DFT results

| Formula | System | Functional | Remark | Result |
|---|---|---|---|---|
| amorphous-phase InGaZnO$_{4}$ | Zn atom (bonded to 4 O; 3.89 Å from the defect) at an O vacancy holding one H (charge -1; as H on metal; the missing O was bonded to 1 Ga and 3 Zn; nearest metals Zn at 1.8 Å, Zn at 1.9 Å, Zn at 2.0 Å, Ga at 3.0 Å and In at 3.3 Å) | HSE06 on r2SCAN geometries | such values missed their lab check; a learned potential made the glass; it may ionize in a larger cell; metals trap two of the electrons, and in HSE06 such forms are almost never as stable as charge +1; the sign means little, as η is near 1 | ⁶⁷Zn quadrupole coupling C_Q (eQV_zz/h) 11.8 MHz |
| amorphous In-Ga-Zn oxide (In:Ga:Zn = 1:1:4) | Zn atom (bonded to 4 O; 2.45 Å from the defect) at interstitial H (charge +1; as a hydroxyl; nearest metals Zn at 2.5 Å, Zn at 2.5 Å, In at 2.6 Å, Zn at 2.7 Å and In at 2.7 Å) | HSE06 on r2SCAN geometries | such values missed their lab check; a learned potential made the glass; includes a lasting rearrangement of the glass | ⁶⁷Zn quadrupole coupling C_Q (eQV_zz/h) -16.2 MHz |
| a-InZnO (In:Zn = 1:3) | Zn atom (bonded to 4 O; 3.37 Å from the defect) at an O vacancy (charge +2; the missing O was bonded to 1 In and 3 Zn; nearest metals Zn at 2.1 Å, In at 2.2 Å, Zn at 2.3 Å, Zn at 2.4 Å and In at 3.4 Å) | HSE06 on r2SCAN geometries | such values missed their lab check; a learned potential made the glass; includes a lasting rearrangement of the glass | ⁶⁷Zn quadrupole coupling C_Q (eQV_zz/h) -20.4 MHz |
| a-GaZnO (Ga:Zn = 1:2) | Zn atom (neighbours O at 1.93, 2.00 and 2.01 Å; H at 1.65 Å; nearest metal Zn at 2.66 Å; 1.65 Å from the defect) at an O vacancy holding one H (charge -1; as H on metal; the missing O was bonded to 2 Ga and 1 Zn; nearest metals Ga at 1.6 Å, Ga at 1.7 Å, Zn at 2.1 Å, Zn at 2.6 Å and Zn at 3.5 Å) | HSE06 on r2SCAN geometries | such values missed their lab check; a learned potential made the glass; metals trap two of the electrons, and in HSE06 such forms are almost never as stable as charge +1 | ⁶⁷Zn quadrupole coupling C_Q (eQV_zz/h) 19.8 MHz; η (EFG) 0.59 |
| amorphous Ga-Zn oxide (Ga:Zn = 1:1) | Zn atom (bonded to 5 O; 3.93 Å from the defect) at an O vacancy (charge +2; the missing O was bonded to 2 Ga and 1 Zn; nearest metals Zn at 2.7 Å, Ga at 2.7 Å, Ga at 3.1 Å, Zn at 3.7 Å and Ga at 3.8 Å) | LAK on r2SCAN geometries | such values missed their lab check; a learned potential made the glass | ⁶⁷Zn quadrupole coupling C_Q (eQV_zz/h) -27.0 MHz |
| amorphous indium gallium zinc oxide with an atomic ratio of In:Ga:Zn = 2:1:1 | Zn atom (bonded to 4 O; 3.60 Å from the defect) at interstitial H (charge -1; as a hydroxyl; nearest metals Ga at 2.4 Å, In at 2.7 Å, In at 2.9 Å, Zn at 2.9 Å and In at 3.1 Å) | LAK on r2SCAN geometries | such values missed their lab check; a learned potential made the glass; the structure isn't a minimum in HSE06; it may ionize in a larger cell; metals trap two of the electrons, and in HSE06 such forms are almost never as stable as charge +1; includes a lasting rearrangement of the glass | ⁶⁷Zn quadrupole coupling C_Q (eQV_zz/h) 19.8 MHz |
| amorphous indium gallium zinc oxide with an atomic ratio of In:Ga:Zn = 1:4:1 | Zn atom (bonded to 5 O; 3.76 Å from the defect) at an O vacancy (charge 0; the missing O was bonded to 1 In and 2 Ga; nearest metals Ga at 1.6 Å, Ga at 1.7 Å, In at 2.0 Å, Ga at 3.0 Å and Ga at 3.3 Å) | HSE06 on r2SCAN geometries | such values missed their lab check; a learned potential made the glass; the sign means little, as η is near 1 | ⁶⁷Zn quadrupole coupling C_Q (eQV_zz/h) -27.2 MHz |
| amorphous In-Ga-Zn oxide (In:Ga:Zn = 3:1:1) | Zn atom (neighbours O at 1.96, 1.99, 2.01 and 2.38 Å; H at 1.66 Å; nearest metal Ga at 2.94 Å; 1.66 Å from the defect) at an O vacancy holding one H (charge -1; as H on metal; the missing O was bonded to 2 In and 2 Zn; nearest metals Zn at 2.0 Å, In at 2.3 Å, In at 2.4 Å, Ga at 2.5 Å and Zn at 2.6 Å) | LAK on r2SCAN geometries | such values missed their lab check; a learned potential made the glass; it may ionize in a larger cell; metals trap two of the electrons, and in HSE06 such forms are almost never as stable as charge +1 | ⁶⁷Zn quadrupole coupling C_Q (eQV_zz/h) 20.8 MHz; η (EFG) 0.21 |